When the gas-phase reaction AlH2(OiPr) → AlH(OiPr) + H is calculated with PBE0-D3(BJ), the Al-H distance to the leaving ligand in the reactant is 1.584 Å, the total Wiberg-Mayer bond order to the leaving ligand is 0.89, the relaxed force constant of the bond that breaks is 211 N/m, the Bader charge on the leaving ligand in the reactant is -0.74 e and the electronic dissociation energy to unrelaxed fragments is 348 kJ/mol.